Calculated properties

rVV10 run on Mo4S5SeTe2 in Pm, neutral S vacancy (VS) (site 2 of 5), relative to the pure elements, supercell of 24 atoms finished: formation energy = 3.09 eV
HSE06 hybrid DFT run on RbAuTe (11-20) in P6_3/mmc, d_slab = 7.0 Å finished: calculated band gap = 2.21 eV
BLYP run on Ti3RhZn2 (110) in P4mm, d_slab = 4.4 Å (remark: doubtful: it includes the strain energy of another functional's geometry) finished: surface energy = 1.41 J m-2
r2SCAN meta-GGA run on Ba4BiP in P4/mmm, neutral Ba vacancy (VBa), 24-atom simulation cell finished: mean radial shift ⟨Δr⟩ of the defect's first neighbours (negative if inward) = -0.149 Å, displacement d_max of the most displaced host atom = 0.549 Å